1. amorphous Ga-Zn-O with Ga:Zn = 1:5, Zn atom (neighbours O at 1.90, 1.92 and 1.94 Å; nearest metal Zn at 2.91 Å; 2.26 Å from the defect) at an O vacancy (charge +2; the missing O was bonded to 1 Ga and 3 Zn; nearest metals Zn at 2.3 Å, Zn at 2.4 Å, Ga at 2.7 Å, Zn at 2.7 Å and Zn at 3.2 Å): r²SCAN ΔSCF (remark: not checked against measurements; a learned potential made the glass; without the cell's charged background, about 0.2 eV higher per unit of positive charge) Zn 2p core-level binding energy shift relative to the Zn average in the defect-free film 1.27 eV
2. V_O defect in amorphous In-Zn oxide, In/Zn = 2/1, 168-atom model no. 8: HSE (remark: a learned potential made the glass; not checked against measurements; the RPA puts such levels lower in energy) (+2/0) charge transition level below the conduction band minimum, between the most stable site of each charge state -0.74 eV